At the LDA + Landauer transport level, the interface formed by joining the bcc tungsten (110) and B20 CoSi (001) surfaces (listed from the bottom up, matched at 8:3 surface cells, strained by up to 1.9%, each crystal's close-packed rows turned from the last one's by 10°) (remark: the same calculation in r2SCAN missed its lab check on sharp joins of pure metals; an idealized interface; sensitive to the cell, as the crystal has few channels; its magnetic state is unsure) shows a RA product of 20.0 fΩ m², an average electron reflection coefficient, incident from the bottom W of 95.9 %, a mean electron reflection probability, upper CoSi side of 52.4 % and a G/A (Landauer) of 0.03715 ×10¹⁵ S/m². According to r²SCAN + Landauer transport, the Σ9 (111)/(-1-15)[1-10] asymmetric tilt grain boundary in bcc W (remark: this method missed its lab check) has a RA product of 1.76 fΩ m², an average electron reflection coefficient, incident from the (111) grain of 59.4 %, an average electron reflection coefficient, incident from the (-1-15) grain of 61.0 % and a G/A (Landauer) of 0.3420 ×10¹⁵ S/m². According to r²SCAN + Landauer transport, the L12 Al3Sc(111) / 3.5 Cl atoms per nm² / L12 Al3Sc(111) junction (listed from the bottom up, close-packed rows parallel, the two leads aligned) (remark: this method missed its lab check on sharp joins of pure metals; an idealized interface) has a RA product of 1.56 fΩ m², an average electron reflection coefficient of 45.8 % and a G/A (Landauer) of 0.2927 ×10¹⁵ S/m². According to PBEsol + Landauer transport, the Σ65 (740)[001] symmetric tilt grain boundary in fcc Rh (remark: the same calculation in r2SCAN missed its lab check) has a RA product of 0.372 fΩ m², an average electron reflection coefficient of 46.5 % and a G/A (Landauer) of 1.250 ×10¹⁵ S/m². According to PBEsol + Landauer transport, the Σ43 (556)[1-10] symmetric tilt grain boundary in bcc Nb (remark: the same calculation in r2SCAN missed its lab check; a lower structure may exist) has a RA product of 0.465 fΩ m², an average electron reflection coefficient of 46.8 % and a G/A (Landauer) of 1.006 ×10¹⁵ S/m². According to PBEsol + Landauer transport, the CsCl-type IrAl(110) / 7 atomic planes of Ta-terminated rock-salt TaN(111) / CsCl-type IrAl(110) junction (listed from the bottom up, matched at 8:12:8 surface cells, strained by up to 3.2%, each crystal's close-packed rows turned from the last one's by 7° then 7°) (remark: the same calculation in r2SCAN missed its lab check on sharp joins of pure metals; an idealized interface; a layer is distorted or partly rebuilt) has a RA product of 21.0 fΩ m², an average electron reflection coefficient of 86.7 % and a G/A (Landauer) of 0.04136 ×10¹⁵ S/m². At the PBEsol with spin–orbit coupling + Landauer transport level, a junction of two C40-phase TaSi2(0001) electrodes separated by a layer of Cl with an areal density of 6.7 atoms nm⁻² (listed from the bottom up, close-packed rows parallel) (remark: the same calculation in r2SCAN missed its lab check on sharp joins of pure metals; an idealized interface) shows a RA product of 9.25 fΩ m², an average electron reflection coefficient of 75.8 % and a G/A (Landauer) of 0.08194 ×10¹⁵ S/m². According to LDA + Landauer transport, the CsCl-type RuAl(110) / one sheet of h-BN / CsCl-type RuAl(110) junction (listed from the bottom up, matched at 5:12:5 surface cells, strained by up to 1.4%, each crystal's close-packed rows turned from the last one's by 5° then 5°, taking the sheet's zigzag rows) (remark: the same calculation in r2SCAN missed its lab check on sharp joins of pure metals; an idealized interface; a layer is distorted or partly rebuilt; its magnetic state is unsure) has a RA product of 5.09 fΩ m², an average electron reflection coefficient of 87.4 % and a G/A (Landauer) of 0.1716 ×10¹⁵ S/m². At the LAK + Landauer transport level, the asymmetric 78.6° tilt grain boundary about [110], (0 0 1)/(-7 7 2) in CsCl-type RuAl (remark: the same calculation in r2SCAN missed its lab check on pure metals' clean boundaries; a form of nearly equal energy has another resistance) shows a RA product of 1.59 fΩ m², an average electron reflection coefficient, incident from the (0 0 1) grain of 66.3 %, an average electron reflection coefficient, incident from the (-7 7 2) grain of 68.8 % and a G/A (Landauer) of 0.4248 ×10¹⁵ S/m². According to PBEsol + Landauer transport, the bcc Mo(110) / 3 atomic planes of N-terminated rock-salt TiN(111) / fcc Cu(111) junction (listed from the bottom up, matched at 10:9:12 surface cells, strained by up to 1.9%, each crystal's close-packed rows turned from the last one's by 0° then 29°) (remark: the same calculation in r2SCAN missed its lab check on sharp joins of pure metals; an idealized interface) has a RA product of 6.18 fΩ m², an average electron reflection coefficient, incident from the bottom Mo of 88.3 %, an average electron reflection coefficient, incident from the top Cu of 87.2 % and a G/A (Landauer) of 0.1420 ×10¹⁵ S/m². According to PBEsol + Landauer transport, the asymmetric 33.6° grain boundary (-2 -13 5)/(-3 -3 2) (Σ33) in fcc Al (remark: the same calculation in r2SCAN missed its lab check) has a RA product of 0.354 fΩ m², an average electron reflection coefficient, incident from the (-2 -13 5) grain of 35.6 %, an average electron reflection coefficient, incident from the (-3 -3 2) grain of 33.5 % and a G/A (Landauer) of 0.9748 ×10¹⁵ S/m². At the PBEsol + Landauer transport level, the W/W2C/W sandwich with bcc (110) leads and ~10 Å of melt-quenched W2C (the lowest in energy of 3 small samples, listed from the bottom up, close-packed rows parallel) (remark: the same calculation in r2SCAN missed its lab check on sharp joins of pure metals; a learned potential made the glass; the film has reacted with the leads) shows a RA product of 2.85 fΩ m², an average electron reflection coefficient of 71.7 % and a G/A (Landauer) of 0.2518 ×10¹⁵ S/m². At the PBEsol + Landauer transport level, the Σ17 (410)[001] symmetric tilt grain boundary in bcc Mo (remark: the same calculation in r2SCAN missed its lab check) shows a RA product of 0.773 fΩ m², an average electron reflection coefficient of 49.5 % and a G/A (Landauer) of 0.6411 ×10¹⁵ S/m². At the PBEsol + Landauer transport level, the Σ99 (771)[1-10] symmetric tilt grain boundary in fcc Au (remark: the same calculation in r2SCAN missed its lab check; a lower structure may exist; may depend on the cell's size) shows a RA product of 0.113 fΩ m², an average electron reflection coefficient of 9.21 % and a G/A (Landauer) of 0.8148 ×10¹⁵ S/m². At the PBEsol + Landauer transport level, the (33-64)[1-100] STGB in hcp Ru (remark: the same calculation in r2SCAN missed its lab check; a lower structure may exist; may depend on the cell's size) shows a RA product of 0.609 fΩ m², an average electron reflection coefficient of 49.4 % and a G/A (Landauer) of 0.8114 ×10¹⁵ S/m². According to PBEsol + Landauer transport, the 70°-misoriented asymmetric (1 -1 0)/(5 -1 -12) grain boundary in C11b-phase WSi2 (remark: the same calculation in r2SCAN missed its lab check on pure metals' clean boundaries; sensitive to the cell, as the crystal has few channels) has a RA product of 11.6 fΩ m², an average electron reflection coefficient, incident from the (1 -1 0) grain of 60.1 %, an average electron reflection coefficient, incident from the (5 -1 -12) grain of 67.3 % and a G/A (Landauer) of 0.05496 ×10¹⁵ S/m².